Simulation summary

Task: estimate the ωB97M-V/C-PCM//B3LYP-D4 result for the aqueous cleavage of the Si-N bond of Si(NH2)3-NH2 (a cluster model of silicon nitride) by HF2⁻ (no further explicit waters, etchant at 1 mol/L, associative path) (remark: this method missed its lab check; with so few waters the barrier may be far off; ωB97M-V's Si-N barriers are far below those from measured etch rates).
Answer: Gibbs energy barrier at 25 °C (largest rise from the reactants or any minimum reached first) 72.8 kJ/mol and log10 of the Eyring rate per bond in s⁻¹ (25 °C, 1 mol/L of etchant) 0.0

Task: estimate the ωB97M-V/C-PCM//B3LYP-D4 result for the aqueous oxidation of the Si-B bond of SiH2(OH)-BH3⁻ (a cluster model of boron-doped silicon) by H2O2 with NH3 (one-step oxidation mechanism, with 3 additional explicit waters, etchant as a preformed complex at 1 M) (remark: this method missed its lab check).
Answer: Gibbs energy barrier at 25 °C (largest rise from the reactants or any minimum reached first) 115.5 kJ/mol and log10 of the Eyring rate per bond in s⁻¹ (25 °C, 1 mol/L of preassociated etchant) -7.4

Q: What does ωB97M-V/SMD//B3LYP-D4 give for the aqueous cleavage of the Ge-Si bond of GeH2(SiH3)-SiH3 (a cluster model of SiGe) by water (6 further explicit waters, in pure water, an alternative to the lowest path found, direct path with no adduct) (remark: this method missed its lab check; rough, as a constrained structure stands in for a saddle; ωB97M-V's barriers for Ge and SiGe are far above those from measured etch rates)?
A: The Gibbs energy barrier at 25 °C (largest rise from the reactants or any minimum reached first) is 192.2 kJ/mol.

Task: estimate the PBE0-D3(BJ)/SMD//B3LYP-D4 result for H₃PO₄ attack on a Zr(OH)₃-OZr(OH)₃ cluster representing ZrO₂ with Zr–O bond rupture in aqueous medium (extra explicit waters: 3, etchant: 1 M, path: new group binds to the metal first) (remark: this method missed its lab check; the metal has fewer neighbors than in many solids, so may react far more easily than its film; the metal may hold too few waters; ωB97M-V's barriers on metals are below measured ones; forms with a further bridge, which can be much lower, were left out).
Answer: Gibbs energy barrier at 25 °C (largest rise from the reactants or any minimum reached first, even off the path) 51.5 kJ/mol and log10 of the Eyring rate per bond in s⁻¹ (25 °C, 1 mol/L of etchant) 3.8

Q: What does ωB97M-V/SMD//B3LYP-D4 give for Si–Si backbond rupture by NH₂O⁻ in an aqueous medium at a Si(100) site modeled as SiHF-Si on an edge of a Si10 cage with H termination (plus 3 explicit H2O, etchant conc. 1 M, proceeding associatively) (remark: this method missed its lab check; another path, with a much lower barrier, may be taken instead)?
A: The Gibbs energy barrier at 25 °C (largest rise from the reactants or any minimum reached first) is 54.0 kJ/mol and the log10 of the Eyring rate per bond in s⁻¹ (25 °C, 1 mol/L of etchant) is 3.3.

Q: What does LC-ωPBE-D3(BJ)/SMD//B3LYP-D4 give for Ta–O bond cleavage in TaO(OH)₂-OTaO(OH)₂ (a cluster model of Ta₂O₅) by OH⁻ in aqueous solution (etchant at 1 mol/L, no additional explicit waters, hydrolysis path) (remark: this method missed its lab check; rough, as its top isn't a saddle; the metal has fewer neighbors than in many solids, so may react far more easily than its film; the metal may hold too few waters; with so few waters the barrier may be far off; ωB97M-V's barriers on metals are below measured ones; forms with a further bridge, which can be much lower, were left out)?
A: The Gibbs energy barrier at 25 °C (largest rise from the reactants or any minimum reached first) is 71.8 kJ/mol and the log10 of the Eyring rate per bond in s⁻¹ (25 °C, 1 mol/L of etchant) is 0.2.

Q: What does LC-ωPBE-D3(BJ)/SMD//B3LYP-D4 give for the aqueous cleavage of the Si-O bond of Si(CH3)3-OSiH3 (a cluster model of a low-k organosilicate) by H3PO4 with H3O⁺ (3 further explicit waters, etchant at 1 mol/L, its parts already together, direct path with no adduct) (remark: this method missed its lab check)?
A: The Gibbs energy barrier at 25 °C (largest rise from the reactants or any minimum reached first) is 94.3 kJ/mol and the log10 of the Eyring rate per bond in s⁻¹ (25 °C, 1 mol/L of preassociated etchant) is -3.7.

Q: What does ωB97M-V/C-PCM//B3LYP-D4 give for acid hydrolysis of the Si–N bond in the silicon nitride cluster model Si(NH₂)₃-NH₂ by H₃O⁺ in aqueous solution (plus 2 explicit H2O, etchant conc. 1 M, proceeding associatively) (remark: this method missed its lab check; ωB97M-V's Si-N barriers are far below those from measured etch rates)?
A: The Gibbs energy barrier at 25 °C (largest rise from the reactants or any minimum reached first) is 30.4 kJ/mol and the log10 of the Eyring rate per bond in s⁻¹ (25 °C, 1 mol/L of etchant) is 7.5.

Task: estimate the PBE0-D3(BJ)/SMD//B3LYP-D4 result for HF attack on a Zr(OH)₂F-OZr(OH)₃ cluster representing ZrO₂ with Zr–O bond rupture in aqueous medium (extra explicit waters: 3, etchant: 1 M, path: new group binds to the metal first) (remark: this method missed its lab check; the metal has fewer neighbors than in many solids, so may react far more easily than its film; the metal may hold too few waters; ωB97M-V's barriers on metals are below measured ones; forms with a further bridge, which can be much lower, were left out).
Answer: Gibbs energy barrier at 25 °C (largest rise from the reactants or any minimum reached first) 43.2 kJ/mol and log10 of the Eyring rate per bond in s⁻¹ (25 °C, 1 mol/L of etchant) 5.2

Task: estimate the r2SCAN-D4/SMD//B3LYP-D4 result for B-O bond cleavage in the borosilicate glass cluster model B(OH)F-OSi(OH)₃ by two HF molecules in aqueous solution (1 M pre-complexed etchant, +3 explicit H2O, associative route) (remark: this method missed its lab check; rough, as its top isn't a saddle; a lower path may exist).
Answer: Gibbs energy barrier at 25 °C (largest rise from the reactants or any minimum reached first) 45.2 kJ/mol and log10 of the Eyring rate per bond in s⁻¹ (25 °C, 1 mol/L of preassociated etchant) 4.9

Task: estimate the LC-ωPBE-D3(BJ)/SMD//B3LYP-D4 result for HF₂⁻ attack on Si(OH)₃-OH in aqueous solution with Si–O bond cleavage (extra explicit waters: 4, etchant: 1 M, mechanism: associative, path: alternative to the lowest found) (remark: this method missed its lab check).
Answer: Gibbs energy barrier at 25 °C (largest rise from the reactants or any minimum reached first) 61.7 kJ/mol

Q: What does DLPNO-CCSD(T)/CBS//B3LYP-D4 plus ωB97M-V/SMD solvation give for the aqueous oxidation of the Si-B bond of SiH2(OH)-BH3⁻ (a cluster model of boron-doped silicon) by H2O2 with HCl (one-step oxidation mechanism, with 3 additional explicit waters, etchant as a preformed complex at 1 M) (remark: this method missed its lab check; another of the molecules may react from a side branch more easily; a lower path may exist)?
A: The Gibbs energy barrier at 25 °C (largest rise from the reactants or any minimum reached first, even off the path) is 114.6 kJ/mol and the log10 of the Eyring rate per bond in s⁻¹ (25 °C, 1 mol/L of preassociated etchant) is -7.3.

Task: estimate the ωB97M-V/SMD//B3LYP-D4 result for the aqueous cleavage of the Ga-O bond of Ga(OH)2(H2O)-OIn(OH)2(H2O) (a cluster model of an oxide of In, Ga, Zn or Sn, such as IGZO or ITO) by oxalic acid (extra explicit waters: 3, etchant: 1 M, path: new group binds to the metal first) (remark: this method missed its lab check; the metal has fewer neighbors than in many solids, so may react far more easily than its film; the metal may hold too few waters; ωB97M-V's barriers on metals are below measured ones; forms with a further bridge, which can be much lower, were left out).
Answer: Gibbs energy barrier at 25 °C (largest rise from the reactants or any minimum reached first) 54.5 kJ/mol and log10 of the Eyring rate per bond in s⁻¹ (25 °C, 1 mol/L of etchant) 3.2

Task: estimate the ωB97M-V/C-PCM//B3LYP-D4 result for aqueous H₂O₂–F⁻ oxidation of the Si–Si bond of Si(SiH₃)₃–SiH₃ as a molecular model of silicon (cluster + 3 explicit waters, 1 mol dm⁻³ etchant as a preassociated complex, competing non-lowest path, multistep oxidation) (remark: this method missed its lab check).
Answer: Gibbs energy barrier at 25 °C (largest rise from the reactants or any minimum reached first) 97.2 kJ/mol

Q: What does ωB97M-V/SMD//B3LYP-D4 give for the aqueous oxidation of the SiF-Si back bond at a corner site of an H-capped Si10 cluster modelling silicon (111), by H₂O₂ with NH₃ (nonconcerted oxidation, 3 additional explicit H₂O, 1 M preformed etchant complex) (remark: this method missed its lab check)?
A: The Gibbs energy barrier at 25 °C (largest rise from the reactants or any minimum reached first) is 40.9 kJ/mol and the log10 of the Eyring rate per bond in s⁻¹ (25 °C, 1 mol/L of preassociated etchant) is 5.6.

Q: What does ωB97M-V/SMD//B3LYP-D4 give for the GeH(GeH₃)(OH)-GeH₃ germanium cluster model with its Ge-Ge bond oxidized by H₂O₂ and HF in aqueous solution (nonconcerted oxidation, 3 additional explicit H₂O, 1 M preformed etchant complex) (remark: this method missed its lab check; ωB97M-V's barriers for Ge and SiGe are far above those from measured etch rates)?
A: The Gibbs energy barrier at 25 °C (largest rise from the reactants or any minimum reached first) is 134.8 kJ/mol and the log10 of the Eyring rate per bond in s⁻¹ (25 °C, 1 mol/L of preassociated etchant) is -10.8.